DFT results

With CCSD(T)//ωB97X-D3(BJ), we obtain for SeO(OH)⁻ formation through loss of neutral OH in DEA to gaseous SeO(OH)₂ (remark: not checked against measurements) a 0 K thermochemical limit for the reaction of 1.45 eV.
Calculations on the gas-phase ion-pair formation e⁻ + GaMe2(dmae) → GaMe(dmae)⁺ + CH3⁻ + e⁻ (dmae: 2-dimethylaminoethoxo) with PBE0-D3(BJ)//ωB97X-D3(BJ) (remark: not checked against measurements) yield a 0 K thermochemical limit for the reaction of 8.38 eV.
With ωB97M-V//ωB97X-D3(BJ), we obtain for the gas-phase ion-pair dissociation e⁻ + MgF(OH) → Mg(OH)⁺ + F⁻ + e⁻ (remark: not checked against measurements) a 0 K thermochemical limit for the reaction of 10.06 eV.
Calculations on the dissociation of an isolated GaCl(OH)₂ molecule into Ga(OH)₂ and Cl⁻ upon capture of a free electron with B2GP-PLYP-D3(BJ)//ωB97X-D3(BJ) (remark: not checked against measurements) yield a 0 K thermochemical limit for the reaction of 0.74 eV.
With r²SCAN-D4//ωB97X-D3(BJ), we obtain for the gas-phase dissociative electron attachment e⁻ + HfCp2F2 → HfCp2F⁻ + F (remark: not checked against measurements) a 0 K thermochemical limit for the reaction of 6.08 eV.
With B2GP-PLYP-D3(BJ)//ωB97X-D3(BJ), we obtain for the dissociation of an isolated C₆F₁₄ molecule into CF₃CFCF₂CF₂CF₂CF₃ and F⁻ upon capture of a free electron (parent molecule: perfluorohexane) (remark: not checked against measurements) a 0 K thermochemical limit for the reaction of 1.43 eV.
With ωB97M-V//ωB97X-D3(BJ), we obtain for the gas-phase dissociative electron attachment e⁻ + MoMe6 → MoMe5 + CH3⁻ (remark: not checked against measurements) a 0 K thermochemical limit for the reaction of 0.86 eV.
With B2GP-PLYP-D3(BJ)//ωB97X-D3(BJ), we obtain for the SH⁺ + Ge + 2e⁻ fragmentation channel of gas-phase Ge(SH) under electron ionization (remark: not checked against measurements; an atom's spin-orbit lowering may be too small) a 0 K thermochemical limit for the reaction of 13.61 eV.
Calculations on the gas-phase dissociative electron attachment e⁻ + CH3CF=CH2 → CH3CCH2⁻ + F (parent molecule: 2-fluoropropene) with PBE0-D3(BJ)//ωB97X-D3(BJ) (remark: not checked against measurements) yield a 0 K thermochemical limit for the reaction of 4.76 eV.
Calculations on the dissociation of an isolated WOI molecule into WI and O⁻ upon capture of a free electron with CCSD(T)//ωB97X-D3(BJ) (remark: not checked against measurements; some of this molecule's thresholds have a large triples correction) yield a 0 K thermochemical limit for the reaction of 6.15 eV.
With r²SCAN-D4//ωB97X-D3(BJ), we obtain for the gas-phase dissociative ionization e⁻ + Ti(NH2)2(NMe2) → Ti(NH2)(NMe2) + NH2⁺ + 2 e⁻ (remark: not checked against measurements; a structure keeps a stray imaginary mode) a 0 K thermochemical limit for the reaction of 15.07 eV.
With ωB97M-V//ωB97X-D3(BJ), we obtain for Cl atom elimination upon electron attachment to isolated NClBr₂ yielding NBr₂⁻ as fragments held weakly together (remark: not checked against measurements) a 0 K thermochemical limit for the reaction of -0.67 eV.
With B2GP-PLYP-D3(BJ)//ωB97X-D3(BJ), we obtain for the gas-phase DEA reaction CCl₂BrI + e⁻ → CClBrI⁻ + Cl (remark: not checked against measurements) a 0 K thermochemical limit for the reaction of 0.60 eV.
Calculations on the dissociation of an isolated SiCl₂I molecule into SiClI and Cl⁻ upon capture of a free electron with PBE0-D3(BJ)//ωB97X-D3(BJ) (remark: not checked against measurements) yield a 0 K thermochemical limit for the reaction of -0.47 eV.
Calculations on the dissociation of an isolated MgF₂ molecule into MgF and F⁻ upon capture of a free electron with B2GP-PLYP-D3(BJ)//ωB97X-D3(BJ) (remark: not checked against measurements) yield a 0 K thermochemical limit for the reaction of 2.57 eV.
With PBE0-D3(BJ)//ωB97X-D3(BJ), we obtain for the gas-phase dissociative electron attachment e⁻ + TiMe2 → TiMe⁻ + CH3 (remark: not checked against measurements) a 0 K thermochemical limit for the reaction of 2.01 eV.
With r²SCAN-D4//ωB97X-D3(BJ), we obtain for the dissociation of an isolated TeHBr molecule into TeH and Br⁻ upon capture of a free electron (remark: not checked against measurements) a 0 K thermochemical limit for the reaction of -1.25 eV.
Calculations on the gas-phase DEA reaction GeF₂Cl₂ + e⁻ → GeF₂Cl⁻ + Cl with r²SCAN-D4//ωB97X-D3(BJ) (remark: not checked against measurements) yield a 0 K thermochemical limit for the reaction of 0.19 eV.
With ωB97M-V//ωB97X-D3(BJ), we obtain for electron-impact ion-pair formation from gas-phase Co(SiCl₃)(CO)₄ producing Co(SiCl₃)(CO)₃⁻ and CO⁺ (remark: not checked against measurements; the double hybrid and the other functionals disagree) a 0 K thermochemical limit for the reaction of 12.78 eV.
With CCSD(T)//ωB97X-D3(BJ), we obtain for the dissociation of an isolated AsH(NH₂) molecule into As(NH₂) and H⁻ upon capture of a free electron (remark: not checked against measurements; a ground state's spin is unsure) a 0 K thermochemical limit for the reaction of 2.15 eV.
With r²SCAN-D4//ωB97X-D3(BJ), we obtain for the gas-phase dissociative ionization e⁻ + B(CH2Ph)Cl2 → BCl2 + CH2Ph⁺ + 2 e⁻ (remark: not checked against measurements) a 0 K thermochemical limit for the reaction of 10.90 eV.
Calculations on the gas-phase ion-pair formation e⁻ + Y(NH2)2 → Y(NH2)⁺ + NH2⁻ + e⁻ with CCSD(T)//ωB97X-D3(BJ) (remark: not checked against measurements) yield a 0 K thermochemical limit for the reaction of 9.00 eV.
Calculations on the gas-phase dissociative ionization e⁻ + SiMe3(CH2tBu) → SiMe2(CH2tBu) + CH3⁺ + 2 e⁻ with ωB97M-V//ωB97X-D3(BJ) (remark: not checked against measurements) yield a 0 K thermochemical limit for the reaction of 13.71 eV.
Calculations on the gas-phase dissociative electron attachment e⁻ + MoOCl(OMe) → MoCl(OMe) + O⁻ with CCSD(T)//ωB97X-D3(BJ) (remark: not checked against measurements; some of this molecule's thresholds have a large triples correction) yield a 0 K thermochemical limit for the reaction of 5.44 eV.